{"formula": "vertical MoTeS/WTeSe heterostructure of monolayers", "xc": "HSE06 with r2SCAN's spin-orbit shift", "computed bandgap of WTeSe [eV]": 1.49, "computed bandgap of MoTeS [eV]": 1.49}
{"formula": "vertical MoSTe/W0.75Mo0.25S2 heterostructure of monolayers", "xc": "HSE06 with r2SCAN's spin-orbit shift", "computed bandgap of W0.75Mo0.25S2 [eV]": 2.05, "computed bandgap of MoSTe [eV]": 1.49}
{"formula": "vertical titanium nitride bromide/bismuth oxyiodide heterostructure of monolayers", "xc": "HSE06 with r2SCAN's spin-orbit shift", "computed bandgap of BiOI [eV]": 2.01, "computed bandgap of TiNBr [eV]": 1.60}
{"formula": "vertical lanthanum oxybromide/antimonene heterostructure of monolayers", "xc": "HSE06 with r2SCAN's spin-orbit shift", "computed bandgap of antimonene [eV]": 1.47, "computed bandgap of LaOBr [eV]": 5.54}
{"formula": "vertical zirconium diselenide/platinum ditelluride heterostructure of monolayers", "xc": "HSE06 with r2SCAN's spin-orbit shift", "remark": "unreliable, as it has next to no gap", "computed bandgap of PtTe2 [eV]": 0.646, "computed bandgap of ZrSe2 [eV]": 1.08}
{"formula": "vertical PtSeS/gallium germanium telluride heterostructure of monolayers", "xc": "HSE06 with r2SCAN's spin-orbit shift", "computed bandgap of GaGeTe [eV]": 1.58, "computed bandgap of PtSeS [eV]": 2.11}
{"formula": "vertical tin monoxide/MoTeS heterostructure of monolayers", "xc": "HSE06 with r2SCAN's spin-orbit shift", "computed bandgap of MoTeS [eV]": 1.49, "computed bandgap of SnO [eV]": 3.96}
{"formula": "vertical molybdenum diselenide/ZrSeS heterostructure of monolayers", "xc": "HSE06 with r2SCAN's spin-orbit shift", "computed bandgap of ZrSeS [eV]": 1.38, "computed bandgap of MoSe2 [eV]": 1.79}
{"formula": "vertical W0.5Mo0.5Se2/WTeSe heterostructure of monolayers", "xc": "HSE06 with r2SCAN's spin-orbit shift", "computed bandgap of WTeSe [eV]": 1.49, "computed bandgap of W0.5Mo0.5Se2 [eV]": 1.76}
{"formula": "vertical platinum disulfide/MoSTe heterostructure of monolayers", "xc": "HSE06 with r2SCAN's spin-orbit shift", "computed bandgap of MoSTe [eV]": 1.49, "computed bandgap of PtS2 [eV]": 2.62}
{"formula": "vertical tungsten diselenide/zirconium trisulfide heterostructure of monolayers", "xc": "HSE06 with r2SCAN's spin-orbit shift", "computed bandgap of ZrS3 [eV]": 2.01, "computed bandgap of WSe2 [eV]": 1.72}
{"formula": "vertical bismuth selenide/WSTe heterostructure of monolayers", "xc": "HSE06 with r2SCAN's spin-orbit shift", "remark": "unreliable, as it has next to no gap", "computed bandgap of WSTe [eV]": 1.65, "computed bandgap of Bi2Se3 [eV]": 0.915}